compound, symmetry, method, DOS at EF [per eV per atom]
tetragonal Ba11P10, "I4/mmm, #139", r²SCAN+rVV10, 0.35
monoclinic Sc5Ga3, "C2/m, #12", r2SCAN, 0.80
tetragonal Sr2Pt4Ge3As, "P-4m2, #115", r2SCAN, 0.42
hexagonal CaZn2Ga3, "P6/mmm, #191", r2SCAN, 0.32
tetragonal ThBC, "P4122, #91", r2SCAN, 0.33
rhombohedral Y3Ni8Al, "R3m, #160", r2SCAN, 0.74
Sc5PtIn4, P4/mmm, r2SCAN, 0.59
Y2ScZn3, P4/mmm, r2SCAN, 0.89